* tetragonal Ni$_4$La$_2$Si$_3$P [P4mm]: r²SCAN wavelength of the dip in reflectivity 720 nm, reflectance at the dip 41 %
* triclinic C$_{19}$H$_{15}$FO$_2$ [P-1]: r2SCAN+rVV10 hole effective mass along a direction 19° from [1−10] 14 m_e, hole effective mass along a direction 7° from [110] 24 m_e
* orthorhombic Al$_3$Nb$_{12}$Ta [Pmmm]: r²SCAN L* (CIELAB colour) 82, CIELAB a* (+ red, − green) 0.00, CIELAB b* 3, C* 3
* tetragonal CuPtRhTa [I-4m2]: r²SCAN electric field gradient V$_{zz}$ at Cu -3.02 ×10²¹ V/m², electric field gradient asymmetry η at the copper nucleus 0.00, absolute value of the nuclear quadrupole coupling constant of copper 16.1 MHz, position of the highest-frequency peak in the copper NQR spectrum 8.04 MHz